{"compound": "ScTiMn4", "space_group": "F-43m", "system": "neutral Sc vacancy defect, 24-atom cell", "method": "r²SCAN", "remark": "doubtful", "DOS near E_F (about ±0.4 eV) [states/eV per atom]": 0.954, "near-E_F spin polarization [%]": -16.22, "net magnetic moment of the simulation cell (spin only) [μB]": 16.61, "maximum local spin moment [μB]": 2.514}
{"compound": "Sc7Hf2", "space_group": "P-31m", "method": "HSE06", "enthalpy of formation [eV/atom]": 0.07}
{"compound": "MnIr2Co", "space_group": "P4/mmm", "system": "Fe replacing Mn, 1 in 8", "method": "GGA-PBEsol", "DOS near E_F (about ±0.4 eV) [states/eV per atom]": 1.116, "near-E_F spin polarization [%]": 35.98, "net magnetic moment of the simulation cell (spin only) [μB]": 16.2, "maximum local spin moment [μB]": 2.420}
{"compound": "La4InGa2", "space_group": "R-3m", "system": "Mg substituting for In, 1 in 4", "method": "SG4", "DOS near E_F (about ±0.4 eV) [states/eV per atom]": 0.973}
{"compound": "Y6CuSe3S2", "space_group": "C2/m", "method": "HISS", "calculated band gap [eV]": 0.00}
{"compound": "V5BGe3", "space_group": "P63/mcm", "system": "Cr replacing vanadium (8-fold site), 1 in 20", "method": "HSE06", "substitutional energy [eV]": 1.96}
{"compound": "CoAl11", "space_group": "P-3m1", "system": "neutral Al antisite on the Co site, 48-atom cell", "method": "MS0", "DOS near E_F (about ±0.4 eV) [states/eV per atom]": 0.401, "near-E_F spin polarization [%]": -0.47, "maximum local spin moment [μB]": 0.767}
{"compound": "SrPd2SnAs", "space_group": "Cmme", "method": "r2SCAN+rVV10", "DOS near E_F (about ±0.4 eV) [states/eV per atom]": 0.465}
{"compound": "Rh3Ga2S2", "space_group": "R-3m", "method": "PET-OMat-S (machine-learned potential)", "enthalpy of formation [eV/atom]": -0.51}
{"compound": "stannite Cu2CdGeSe4", "space_group": "I-42m", "system": "Bi substituting for Cd, 1 in 5", "method": "LDA", "remark": "doubtful: the moment doesn't fit the electron count, so bands are partly filled on this k-mesh", "calculated maximum bandgap in the neighbourhood of the Fermi energy [eV]": 0.272, "calculated electronic gap between occupied and empty levels [eV]": 0.000, "expt.": "undoped Cu2CdGeSe4 (α, stannite type, I-42m): band gap 1.29 eV"}
{"compound": "InSbSe3", "system": "neutral Se vacancy (next to 1 In and 2 Sb) in a sheet, 20-atom cell", "method": "LDA", "conduction band minimum below the vacuum level [eV]": 5.06}
{"compound": "Pb3SnS4", "space_group": "C2/m", "system": "(0 1 0) face, 8.3 Å film", "method": "r2SCAN+SOC", "conduction band minimum below the vacuum level [eV]": 3.65}